RPBE predicts that AsCa3Sb [Pmm2] (ε_biax = +2% in the (001) plane) (remark: doubtful) has a hole mass (harmonic mean over directions) of 0.788 m_e.

PET-OMat-S (machine-learned potential) predicts that Au3Co3O8 [R32] has a lowest optical phonon at the zone centre (negative if imaginary) of -116.7 cm⁻¹.

In experiments on Cl6K2W (Fm-3m), the formation enthalpy is -1380 kJ/mol, or -1.589 eV/atom (single crystal, 298 K). PW91 predicts that Cl6K2W [Fm-3m] has an energy of formation of -1.39 eV/atom.

GFN1-xTB (tight binding) predicts that AsIn5NP3 [Cc] (Cc ordering, 42% unlike pairs) has a volume of 24.6 Å³/atom.

r²SCAN gives IMgPZn [P3m1] a volume of 28.6 Å³/atom.

GGA-PBEsol gives Li7O6Ta [R3] (-0.75% uniaxial deformation along [1-100]) a volume of 9.2 Å³/atom.

MACE-MPA-0 (machine-learned potential) gives La2NiSb4Zn [P-4m2] (at p = 8 GPa) a volume of 23.0 Å³/atom.

GGA-PBE gives GeN4Sn2Zn [I-4] (ε_biax = -0.8% in the (001) plane) a density of states within about 0.2 eV of the Fermi level of 0.169 states/eV per atom.

GGA-PBE gives AlB4Fe4Ga [Cmmm] (ferromagnetic (001) planes stacked antiferromagnetically) a net moment of 0.00 μB/atom.

GGA-PBE gives CrF12IrK6 [R-3m] (at p = 2 GPa) a net moment of 0.15 μB/atom.

PBEsol0 gives příbramite (CuSbSe2) [Pnma] (+2.4% biaxial strain in the (010) plane, other dimensions held) a calculated smallest direct gap of 1.804 eV.

r2SCAN+rVV10 predicts that AlInO3 [Cm] (remark: doubtful: it includes the strain energy of another functional's geometry) has an energy of formation of -2.49 eV/atom.

GGA-PBE gives PtRu11 [Pmm2] (+0.75% uniaxial deformation along [100]) a volume of 14.0 Å³/atom.

Measurements on unstrained AlN (P63mc) find a shear modulus of 137 GPa (ceramic, 298 K, hot-pressed) and a C13 of 99 GPa. Measurements on unstrained AlN (hexagonal, P63mc) find a Young's modulus of 350 GPa (ceramic) and a C12 of 140 GPa (single crystal, extracted by fitting measured SAW data, surface acoustic wave velocities). Measurements on unstrained AlN (wurtzite, P63mc) find a C11 of 411 GPa (single crystal, Brillouin scattering). GGA-PBEsol gives w-AlN (in the GaN lattice) a shear modulus (Hill average) of 115.7 GPa, a Young's modulus (Hill average) of 273.9 GPa, an elastic constant C11 of 319.2 GPa, an elastic constant C12 of 80.09 GPa and an elastic constant C13 of 48.59 GPa.

GGA-PBE gives AlTaO4 [Cmmm] (remark: without LO-TO splitting) a top optical phonon of 821 cm-1.

WC gives VZn3 [Pm-3m] an elastic constant C44 of 96.80 GPa, a Poisson's ratio (Hill average) of 0.268, a longitudinal speed of sound in a polycrystal of 5.505 km/s, a transverse speed of sound in a polycrystal of 3.102 km/s and an elastic Debye temperature of 432.7 K.